DFT results

With PBE0, we obtain for ordered In₀.₈Ga₀.₂As (#82) a computed E_gap of 1.05 eV. When In0.8Ga0.2As (alloy, F-43m) is measured, the band gap is 0.51 eV (film, 300 K, direct, epitaxial single crystal on (100) GaAs, n = 1e17 to 1e18 cm-3, electroreflectance).